{"compound": "InGaZnO4 in a low-density amorphous state at 5.53 g/cm³", "system": "O atom (bonded to 2 In and 1 Zn; to 3 In without the defect; 1.62 Å from the defect) at an O vacancy (charge +2; the missing O was bonded to 1 In, 1 Ga and 1 Zn; nearest metals Zn at 2.4 Å, In at 2.5 Å, Ga at 2.7 Å, Zn at 3.0 Å and In at 3.2 Å)", "method": "r²SCAN", "remark": "such values missed their lab check; a learned potential made the glass", "¹⁷O C_Q [MHz]": -5.49, "quadrupolar asymmetry parameter ηQ": 0.81}